Simulation summary

alpha-cristobalite SiO2 (101) surface carrying 4.9 × 10¹⁴ single silanols/cm², band of the rock of CH3 bonded to C (mixed with the twist of CH2 bonded to C and Zn; the higher in wavenumber of 2 such; one mode per cell) at the reacting site after the step O-SiMe3* + ZnEt2 → O-ZnEt* + SiMe3Et (earlier: SiMe3(NMe2) binds at O-H and loses NMe2 as HNMe2), in-plane cell area of 1.6 nm² / DFT (PBEsol) (remark: not checked against measurements; the product may have lower forms; rough, from few k-points) / infrared intensity (per cell, summed over both in-plane directions) 6.9 km/mol